{"compound": "MgCd2Sc6Ga3", "space_group": "C2/m", "method": "DFT-r2SCAN", "electronic density of states near the Fermi level (within about 0.4 eV) [states/eV per atom]": 0.651, "GH [GPa]": 41.16, "modulus of elasticity (Hill average) [GPa]": 104.6, "Poisson's ratio (Hill)": 0.270, "polycrystalline longitudinal elastic wave velocity vl [km/s]": 5.127, "transverse acoustic velocity vT in polycrystalline form [km/s]": 2.877}
{"compound": "GaAl6P2As5", "space_group": "Imm2", "method": "LAK", "theoretical energy band gap [eV]": 2.11}
{"compound": "Ta5Cr2", "space_group": "R-3m", "system": "-0.75% biaxial strain in the (0001) plane", "method": "DFT-r2SCAN", "out-of-plane strain normal to (0001) [%]": 0.723}
{"compound": "BiTeF", "space_group": "P3m1", "method": "rev-vdW-DF2", "elastic stiffness coefficient c13 [GPa]": 26.61, "elastic stiffness coefficient c33 [GPa]": 24.81, "elastic stiffness coefficient c44 [GPa]": 14.19, "median of the optical transition energies [eV]": 3.267, "Poisson's ratio (Hill)": 0.301}